Simulation summary

monoclinic Al₃AsGa₂P₄ [Cm] by HSE06@PBE -> calculated largest energy gap near the Fermi level 2.203 eV, calculated energy gap between occupied and unoccupied states 2.203 eV